Calculated properties

Calculations on tetragonal SnSi3O8 (P-4m2) with PBEsol yield a mean electron mass of 0.74 m_e.
With r²SCAN+rVV10, we obtain for tetragonal Nb2TiGe2 (P4/mbm) a density of states within about 0.4 eV of the Fermi level of 0.381 states/eV per atom.
With HSE06, we obtain for a substitutional silicon impurity at the gallium site (SiGa) in triclinic GaIn3P2Sb2 (P1) (1 out of 4) (remark: doubtful: it includes the strain energy of another functional's geometry) a substitution energy of 1.46 eV.
Calculations on a (110)-oriented slab of InNiPdY (≈9-Å-thick layer) with r2SCAN yield a density of states within about 0.2 eV of the Fermi level of 0.576 states/eV per atom.